Calculated properties

formula & space group & case & method & remark & result \\
\hline
TaWMo2Ge4Si4 & Imm2, #44 & - & DFT (PBE) & - & density of states within about 0.4 eV of the Fermi level 0.296 states/eV per atom \\
TaC & P3m1, #156 & - & LAK & - & density of states within about 0.4 eV of the Fermi level 0.379 states/eV per atom \\
MoGeSi & I4mm, #107 & neutral silicon vacancy defect, calculated in a cell of 27 atoms & DFT (PBEsol) & - & density of states within about 0.4 eV of the Fermi level 0.402 states/eV per atom \\
Fe2Ni & P-3m1 & - & DFT (PBE) & - & density of states within about 0.4 eV of the Fermi level 1.188 states/eV per atom; spin polarisation near the Fermi level -53.85 %; largest spin moment on one atom 2.548 μB \\
LiFe6Ge4 & R-3m & - & r2SCAN meta-GGA & not the ground state & density of states within about 0.4 eV of the Fermi level 0.448 states/eV per atom; spin polarisation near the Fermi level -15.14 %; largest spin moment on one atom 2.398 μB \\
KCuBi2O6 & R32 & - & DFT (PBE) & doubtful & density of states within about 0.4 eV of the Fermi level 0.433 states/eV per atom; spin polarisation near the Fermi level -13.13 % \\
cubic Nb3Sn & - & substitutional zirconium impurity at the niobium site, 8.33% Zr doping & r2SCAN meta-GGA & doubtful: the average over energy may be far from the value at the Fermi level itself, and can even change the other way & density of states within about 0.4 eV of the Fermi level 1.119 states/eV per atom \\
Hf3Ge2 & P4/mbm, #127 & substitutional titanium impurity at the hafnium site (4-fold site), 1 of 18 replaced & DFT (PBEsol) & - & density of states within about 0.4 eV of the Fermi level 0.649 states/eV per atom \\